Computed values

Task: estimate the DFT (r2SCAN) result for NbNi₄Bi (space group P4/nmm, no. 129).
Answer: formation enthalpy -0.17 eV/atom

Task: estimate the hybrid DFT (HSE06) result for Cu2GaAlO4 (space group Pbcn).
Answer: formation enthalpy -1.80 eV/atom

Task: estimate the DFT (r2SCAN) result for YMgSn (space group I4/mmm).
Answer: formation enthalpy -0.68 eV/atom

Q: What does DFT (r2SCAN) give for Sc₃O₄F (space group Cc, no. 9)?
A: The formation enthalpy is -3.86 eV/atom.

Q: What does DFT (r2SCAN) give for Si₃₉C₄₁ (space group I4̄, no. 82)?
A: The formation enthalpy is -0.25 eV/atom.

Task: estimate the r2SCAN+rVV10 result for AsS₃ (space group I2₁3, no. 199).
Answer: formation enthalpy -0.05 eV/atom

Task: estimate the DFT (r2SCAN) result for Ta₂OsAu (space group P4/nmm, no. 129).
Answer: formation enthalpy -0.23 eV/atom

Task: estimate the DFT (r2SCAN) result for Sn₅O₆ (space group P1̄, no. 2).
Answer: formation enthalpy -1.48 eV/atom

Task: estimate the r2SCAN+U result for InWO₄ (space group P2/c, no. 13).
Answer: formation enthalpy -2.04 eV/atom

Q: What does DFT (r2SCAN) give for Ba₂Si₂Se (space group C2/c, no. 15)?
A: The formation enthalpy is -1.09 eV/atom.

Q: What does DFT (r2SCAN) give for Al₄C₃ (space group R3̄c, no. 167)?
A: The formation enthalpy is 0.06 eV/atom.
When Al4C3 (R-3m) is measured, the formation enthalpy is -50 kcal/mol.

Q: What does DFT (r2SCAN) give for AgZn₆AlTe₂S₆ (space group Cm, no. 8)?
A: The formation enthalpy is -0.79 eV/atom.

Q: What does r2SCAN+U give for wolframite-type NiMoO₄?
A: The formation enthalpy is -1.74 eV/atom.
In the lab, NiMoO4 (C2/m) shows a formation enthalpy of -251.3 kcal/mol (298 K).

Task: estimate the HSE06+D3 result for RbGaAl₂As₂Te₂ (space group I4̄m2, no. 119).
Answer: formation enthalpy -0.67 eV/atom

Task: estimate the OFR2 result for Fe2CoRu (space group Fm-3m).
Answer: formation enthalpy 0.07 eV/atom

Task: estimate the r2SCAN+rVV10 result for Cd (space group R-3m).
Answer: formation enthalpy 0.02 eV/atom
Measurements on Cd (α) find a formation enthalpy of -0.14 kcal/mol, or -0.00607 eV/atom (298 K, relative to gamma Cd).

Task: estimate the DFT (r2SCAN) result for Mg₁₆TeSe₁₂S₃ (space group P6₃/mmc, no. 194).
Answer: formation enthalpy -1.44 eV/atom

Task: estimate the DFT (r2SCAN) result for GeSi₃₅C₃₆ (space group P3m1, no. 156).
Answer: formation enthalpy -0.28 eV/atom

Q: What does DFT (r2SCAN) give for Zr₆Pd₁₆Ge₇ (space group Fm3̄m, no. 225)?
A: The formation enthalpy is -0.71 eV/atom.

Q: What does DFT (r2SCAN) give for Si (space group C2/m, no. 12)?
A: The formation enthalpy is 0.10 eV/atom.

Task: estimate the r2SCAN+rVV10 result for ordered Mg₀.₈Zn₀.₂Se (space group R3m, no. 160).
Answer: formation enthalpy -1.31 eV/atom

Task: estimate the DFT (r2SCAN) result for MnSi₂ (space group I4/mmm, no. 139).
Answer: formation enthalpy -0.20 eV/atom

Q: What does DFT (r2SCAN) give for HfGe4O10 (space group Pbcn)?
A: The formation enthalpy is -2.17 eV/atom.

Q: What does DFT (r2SCAN) give for Ba₂Th₃CSb₃ (space group P6₃/mcm, no. 193)?
A: The formation enthalpy is -0.90 eV/atom.